DFT results

Calculations on an adsorbed layer of CN on Si-terminated CoSi₂(111) (surface cell area 1.12 nm²) with r2SCAN+rVV10//rev-vdW-DF2 (remark: not checked against measurements; at best metastable in rev-vdW-DF2) yield an integral formation energy per adsorbate at 9.9 nm⁻² coverage, vs. CH₄(g), NH₃(g) and H₂(g) of 2.96 eV.
Calculations on O adatom overlayer on Ir(211) (surface cell area 1.09 nm²) with rev-vdW-DF2 (remark: the surface itself rearranges) yield an adsorbate formation energy averaged over the layer, 18.3 nm⁻², with the chemical potential set by O₂(g) of -1.27 eV.
Calculations on the Ru(0001) surface covered with Me-amd ligands (1.02 nm² cell, Me-amd: N,N'-dimethylacetamidinate) with RPBE//rev-vdW-DF2 (remark: not checked against measurements; a forced packing, past saturation) yield an integral formation energy per adsorbate at 4.9 nm⁻² coverage, vs. CH₄(g), NH₃(g) and H₂(g) of 7.08 eV and an integral formation energy per adsorbate at 5.9 nm⁻² coverage, vs. CH₄(g), NH₃(g) and H₂(g) of 8.13 eV.
Calculations on Br adatom overlayer on Mo(110) (surface cell area 1.12 nm²) with rev-vdW-DF2 yield an adsorbate formation energy averaged over the layer, 8.0 nm⁻², with the chemical potential set by Br₂(g) of -2.50 eV, an adsorbate formation energy averaged over the layer, 8.9 nm⁻², with the chemical potential set by Br₂(g) of -2.35 eV and an adsorbate formation energy averaged over the layer, 10.7 nm⁻², with the chemical potential set by Br₂(g) of -2.03 eV.
With optB88-vdW//rev-vdW-DF2, we obtain for a layer of surface-bound CH₂CHCH₂ on (010)-oriented NiSi with nickel–silicon termination (unit cell with b < a < c) (surface cell area 1.16 nm²) (remark: not checked against measurements) a mean formation energy per adsorbate at 0.9 per nm², against CH₄(g) and H₂(g) of 1.62 eV, a mean formation energy per adsorbate at 2.6 per nm², against CH₄(g) and H₂(g) of 1.71 eV, a mean formation energy per adsorbate at 3.5 per nm², against CH₄(g) and H₂(g) of 1.88 eV, a mean formation energy per adsorbate at 4.3 per nm², against CH₄(g) and H₂(g) of 2.04 eV, a mean formation energy per adsorbate at 5.2 per nm², against CH₄(g) and H₂(g) of 2.32 eV and a mean formation energy per adsorbate at 6.9 per nm², against CH₄(g) and H₂(g) of 2.85 eV.
With optB88-vdW//rev-vdW-DF2, we obtain for OH adlayer on Si-terminated C54-TiSi₂(111) (surface cell area 1.36 nm²) (remark: not checked against measurements; the surface itself rearranges; lies above a mixture of thinner and denser layers in rev-vdW-DF2) a mean formation energy per adsorbate at 2.2 per nm², against H₂O(g) and H₂(g) of -1.05 eV and a mean formation energy per adsorbate at 4.4 per nm², against H₂O(g) and H₂(g) of -1.12 eV.
Calculations on the CHC(ads) layer on hex-MoSi₂(101̄1) (Si-term.) (surface cell area 1.07 nm²) with optB88-vdW//rev-vdW-DF2 (remark: not checked against measurements; the surface itself rearranges) yield a mean formation energy per adsorbate at 8.4 per nm², against CH₄(g) and H₂(g) of 3.15 eV, a mean formation energy per adsorbate at 9.4 per nm², against CH₄(g) and H₂(g) of 3.28 eV, a mean formation energy per adsorbate at 12.2 per nm², against CH₄(g) and H₂(g) of 3.44 eV and a mean formation energy per adsorbate at 14.1 per nm², against CH₄(g) and H₂(g) of 3.72 eV.
Calculations on an adlayer of O* on ScSi(010) (Sc/Si termination, c < a < b) (surface cell area 1.16 nm²) with r2SCAN+rVV10//rev-vdW-DF2 (remark: not checked against measurements; the surface itself rearranges; lies above a mixture of thinner and denser layers in rev-vdW-DF2; the program warned about an electronic state) yield an adsorbate formation energy averaged over the layer, 2.6 nm⁻², with the chemical potential set by O₂(g) of -4.22 eV, an adsorbate formation energy averaged over the layer, 9.5 nm⁻², with the chemical potential set by O₂(g) of -4.35 eV and an adsorbate formation energy averaged over the layer, 12.0 nm⁻², with the chemical potential set by O₂(g) of -4.42 eV.